Calculated properties

When Re incorporated on the Cd sublattice in cadmium telluride (CdTe) (total spin moment of 0 μB in the +1 charge state and 1 μB in the 0 charge state, with a metastable structure in the 0 charge state) is calculated with r²SCAN (remark: a lower electronic state was found), the mass-weighted displacement ΔQ between the charge states (+1/0) is 4.31 amu^½ Å and the largest displacement of an atom between the charge states (+1/0) is 0.18 Å.
When a Mg-vacancy complex in carbon (C) (space group Fd3̄m) (overall spin moment 3 μB when the defect charge is -1, 2 μB when it is -2) is calculated with HISS (remark: the spin is unsure), the mass-weighted displacement ΔQ between the charge states (-1/-2) is 1.02 amu^½ Å and the largest displacement of an atom between the charge states (-1/-2) is 0.18 Å.
When La incorporated on the Al sublattice in corundum (aluminum oxide) (overall spin moment 1 μB when the defect charge is +1, 0 μB when it is 0) is calculated with HSE06, the mass-weighted displacement ΔQ between the charge states (+1/0) is 1.93 amu^½ Å and the largest displacement of an atom between the charge states (+1/0) is 0.17 Å.
We ran r²SCAN on F in an interstitial position complexed with Ca incorporated on the Hf sublattice in monoclinic hafnia (total spin moment of 1 μB in the -2 charge state and 0 μB in the -3 charge state, with a metastable structure in the -3 charge state) (remark: one charge is never the lowest (negative U)) and found that its mass-weighted displacement ΔQ between the charge states (-2/-3) is 3.33 amu^½ Å and its largest displacement of an atom between the charge states (-2/-3) is 0.37 Å.
We ran HSE06 on an As antisite on the Ga site in CuAu-I ordered InGaAs₂ (space group P4̄m2) (overall spin moment 1 μB when the defect charge is +1, 0 μB when it is 0) and found that its mass-weighted displacement ΔQ between the charge states (+1/0) is 2.16 amu^½ Å and its largest displacement of an atom between the charge states (+1/0) is 0.09 Å.
When Mg on Sn's site in rutile SnO2 (space group P42/mnm) (net spin 2 μB at charge 0 and 1 μB at charge -1) is calculated with HSE06, the mass-weighted displacement ΔQ between the charge states (0/-1) is 3.07 amu^½ Å and the largest displacement of an atom between the charge states (0/-1) is 0.17 Å.
When a Ga vacancy complexed with Al incorporated on the Ga sublattice in gallium(III) nitride (GaN) (overall spin moment 3 μB when the defect charge is 0, 2 μB when it is -1) is calculated with HISS (remark: the spin is unsure), the mass-weighted displacement ΔQ between the charge states (0/-1) is 1.83 amu^½ Å and the largest displacement of an atom between the charge states (0/-1) is 0.12 Å.
When Tc incorporated on the Si sublattice in beta-silicon nitride (overall spin moment 1 μB when the defect charge is 0, 0 μB when it is -1) is calculated with HSE06, the mass-weighted displacement ΔQ between the charge states (0/-1) is 1.40 amu^½ Å and the largest displacement of an atom between the charge states (0/-1) is 0.11 Å.
When Al on Ga's site next to interstitial F in InGaZnO4 (space group P2/m) (with its cations ordered, net spin 1 μB at charge 0 and 0 μB at charge -1) is calculated with HSE06, the mass-weighted displacement ΔQ between the charge states (0/-1) is 4.43 amu^½ Å and the largest displacement of an atom between the charge states (0/-1) is 0.47 Å.
When interstitial hydrogen near the interfaces of a Hf₀.₅Zr₀.₅O₂/SiO₂ bilayer dielectric on Si(001) (0.6 Å into amorphous SiO₂ from interface 2, the first SiO₂/Hf₀.₅Zr₀.₅O₂ interface, bonded to 1 O at charge +1 and to 1 Hf at charge -1) is calculated with HSE06 (remark: one site in one model; one charge is only metastable; the H stays a proton, with its electrons on the stack's own atoms; its depth differs with its charge; this method missed its lab check; includes rebonding), the mass-weighted displacement ΔQ between the charge states (0/-1) is 13.1 amu^½ Å.
When H in an interstitial position complexed with P incorporated on the Si sublattice in alpha-quartz silicon dioxide (total spin moment of 1 μB in the +1 charge state and 0 μB in the 0 charge state, with a metastable structure in the 0 charge state) is calculated with HISS (remark: it has rearranged away from the named sites; one charge is never the lowest (negative U)), the mass-weighted displacement ΔQ between the charge states (+1/0) is 3.15 amu^½ Å and the largest displacement of an atom between the charge states (+1/0) is 0.74 Å.
When As incorporated on the O sublattice in cubic indium(III) oxide (total spin moment of 0 μB in the +3 charge state and 1 μB in the +2 charge state, with a metastable structure in the +3 charge state) is calculated with HSE06 (remark: it has rearranged away from the named sites; one charge is never the lowest (negative U)), the mass-weighted displacement ΔQ between the charge states (+3/+2) is 6.91 amu^½ Å and the largest displacement of an atom between the charge states (+3/+2) is 1.05 Å.
We ran HSE06 on a N substitutional complexed with a Ge substitutional in silicon (Si) (overall spin moment 1 μB when the defect charge is 0, 0 μB when it is -1) and found that its mass-weighted displacement ΔQ between the charge states (0/-1) is 2.97 amu^½ Å and its largest displacement of an atom between the charge states (0/-1) is 0.30 Å.
We ran HSE06 on F in an interstitial position complexed with a Si vacancy in 4H-silicon carbide (space group P6₃mc) (h configuration on the Si sublattice, M(q = 0) = 1 μ_B, M(q = -1) = 2 μ_B) (remark: the spin is unsure; may be a broken-symmetry spin state) and found that its mass-weighted displacement ΔQ between the charge states (0/-1) is 1.09 amu^½ Å and its largest displacement of an atom between the charge states (0/-1) is 0.18 Å.
We ran r²SCAN on Bi on Hf's site in HfSiO4 (space group I41/amd) (net spin 1 μB at charge 0 and 0 μB at charge -1) and found that its mass-weighted displacement ΔQ between the charge states (0/-1) is 1.35 amu^½ Å and its largest displacement of an atom between the charge states (0/-1) is 0.07 Å.
We ran HSE06 on C incorporated on the N sublattice in sinoite (disilicon dinitride oxide) (overall spin moment 1 μB when the defect charge is 0, 0 μB when it is -1) and found that its mass-weighted displacement ΔQ between the charge states (0/-1) is 1.20 amu^½ Å and its largest displacement of an atom between the charge states (0/-1) is 0.12 Å.
We ran HSE06 on oxygen at an interstitial site near the junction of orthorhombic-phase Hf₀.₅Zr₀.₅O₂(100) and amorphous SiO₂ (0.8 Å inward from interface 2 in amorphous SiO₂, bonded to 1 O + 1 Si at q = +2 and to 1 Hf + 2 Si at q = -2) (remark: one site in one model; not converged with the cell's size; this method missed its lab check; includes rebonding) and found that its mass-weighted displacement ΔQ between the charge states (0/-2) is 14.7 amu^½ Å.
When vanadium (V, which isn't a vacancy) on Ga's site in β-Ga2O3 (space group C2/m) (on the Ga site with 4 O neighbours at a mean 1.84 Å, net spin 0 μB at charge +2 and 1 μB at charge +1, in a metastable form at charge +1) is calculated with HISS, the mass-weighted displacement ΔQ between the charge states (+2/+1) is 2.08 amu^½ Å and the largest displacement of an atom between the charge states (+2/+1) is 0.17 Å.
When Zn_Al point defect close to the interface of amorphous Al₂O₃ on amorphous In₃GaZn₂O₈ (1.3 Å deep in the a-Al₂O₃ layer measured from interface 1, bonded to 4 O) is calculated with HSE06 (remark: one site in one model; includes a wider rearrangement of the stack; involves a charge at which the stack's own anions bond to each other; this method missed its lab check; includes rebonding), the mass-weighted displacement ΔQ between the charge states (+1/-1) is 15.9 amu^½ Å.
We ran r²SCAN on Ga on P's site in zinc-blende GaP (space group F-43m) (net spin 3 μB at charge +1 and 2 μB at charge 0) (remark: the spin is unsure) and found that its mass-weighted displacement ΔQ between the charge states (+1/0) is 2.15 amu^½ Å and its largest displacement of an atom between the charge states (+1/0) is 0.09 Å.
When Mn incorporated on the Y sublattice in bixbyite yttria (Y sublattice position coordinated by 6 O atoms, mean separation 2.28 Å, total spin magnetization 4 μB (charge state 0), 5 μB (charge state -1)) is calculated with HSE06, the mass-weighted displacement ΔQ between the charge states (0/-1) is 3.10 amu^½ Å and the largest displacement of an atom between the charge states (0/-1) is 0.30 Å.
We ran HSE06 on an As vacancy near the interface of pseudomorphic In0.5Al0.5As on In0.5Ga0.5As(001) (6.6 Å into the In0.5Ga0.5As from interface 1, at a site bonded to 2 Ga + 2 In) (remark: one site in one model; one charge is only metastable; this method missed its lab check; includes rebonding) and found that its mass-weighted displacement ΔQ between the charge states (+3/+1) is 18.0 amu^½ Å.
When Pt incorporated on the Zr sublattice in m-zirconium dioxide (overall spin moment 1 μB when the defect charge is +1, 0 μB when it is 0) is calculated with HISS, the mass-weighted displacement ΔQ between the charge states (+1/0) is 2.60 amu^½ Å and the largest displacement of an atom between the charge states (+1/0) is 0.18 Å.
When a N vacancy complexed with Ca incorporated on the Al sublattice in aluminum nitride (AlN) (overall spin moment 1 μB when the defect charge is -1, 0 μB when it is -2) is calculated with DD-r²SCAN, the mass-weighted displacement ΔQ between the charge states (-1/-2) is 2.37 amu^½ Å and the largest displacement of an atom between the charge states (-1/-2) is 0.20 Å.
We ran HSE06 on interstitial Ga near the interface of amorphous HfO2 on amorphous In3GaZn2O8 (0.0 Å into the amorphous In3GaZn2O8 from interface 2, bonded to 4 O at charge +3, bonded to 1 Ga + 3 O at charge +1) (remark: one site in one model; one charge is only metastable; the glass itself may hold the carrier; includes a wider rearrangement of the stack; not converged with the cell's size; this method missed its lab check; includes rebonding) and found that its mass-weighted displacement ΔQ between the charge states (+3/+1) is 30.2 amu^½ Å.
When H in an interstitial position complexed with C incorporated on the O sublattice in HZO (HfZrO₄) (space group Pc) (at an O site coordinated by 2 Hf and 1 Zr (mean distance 2.11 Å), magnetic moment 1 μB in charge state +2 and 0 μB in charge state +1, metastable configuration in charge state +1) is calculated with DD-r²SCAN (remark: it has rearranged away from the named sites; one charge is never the lowest (negative U)), the mass-weighted displacement ΔQ between the charge states (+2/+1) is 2.11 amu^½ Å and the largest displacement of an atom between the charge states (+2/+1) is 0.22 Å.
We ran HSE06 on an Al vacancy in the interfacial region of pseudomorphic Al₀.₂₅Ga₀.₇₅N on GaN(0001) (1.6 Å deep on the Al₀.₂₅Ga₀.₇₅N side of interface 1 with Ga-polar (0001) GaN, 4 N neighbours) (remark: one site in one model; the defect moves or rebonds away from this site; this method missed its lab check; includes rebonding) and found that its mass-weighted displacement ΔQ between the charge states (+3/0) is 11.6 amu^½ Å.
When Co incorporated on the Ti sublattice in rutile titania (space group P4₂/mnm) (overall spin moment 2 μB when the defect charge is +1, 1 μB when it is 0) is calculated with HSE06 (remark: one charge is never the lowest (negative U); the same atoms are lower as another defect; depends on the cell's size), the mass-weighted displacement ΔQ between the charge states (+1/0) is 4.70 amu^½ Å and the largest displacement of an atom between the charge states (+1/0) is 0.26 Å.
When O interstitial near the amorphous ZrO₂/amorphous Al₂O₃ interface (2.7 Å deep in amorphous Al₂O₃ measured from interface 1, +2 state with 1 Al and 1 O neighbours, -2 state with 2 Al and 1 Zr neighbours) is calculated with HSE06 (remark: one site in one model; this method missed its lab check; includes rebonding), the mass-weighted displacement ΔQ between the charge states (+2/0) is 13.4 amu^½ Å.
When H in an interstitial position complexed with an As vacancy in gallium(III) arsenide (GaAs) (overall spin moment 1 μB when the defect charge is -1, 0 μB when it is -2) is calculated with DD-r²SCAN (remark: one charge is never the lowest (negative U); the same atoms are lower as another defect), the mass-weighted displacement ΔQ between the charge states (-1/-2) is 13.39 amu^½ Å and the largest displacement of an atom between the charge states (-1/-2) is 1.29 Å.
When interstitial hydrogen close to the interface of a-SiO₂ on 1L MoS₂ (0.4 Å from interface 1 on the monolayer MoS₂ side, q = +1: bonded to 1 O, q = -1: bonded to 1 S) is calculated with HSE06+D3(BJ) (remark: one site in one model; includes a wider rearrangement of the stack; its depth differs with its charge; this method missed its lab check; includes rebonding), the mass-weighted displacement ΔQ between the charge states (+1/-1) is 6.6 amu^½ Å.
We ran HSE06 on interstitial O near the interface of amorphous HfO2 on amorphous InGaZnO4 (0.0 Å into the amorphous HfO2 from interface 1, bonded to 2 O at charge +2, bonded to 1 Ga + 1 Hf + 1 Zn at charge -2) (remark: one site in one model; includes a wider rearrangement of the stack; the defect moves or rebonds away from this site; not converged with the cell's size; its depth differs with its charge; this method missed its lab check; includes rebonding) and found that its mass-weighted displacement ΔQ between the charge states (0/-2) is 50.7 amu^½ Å.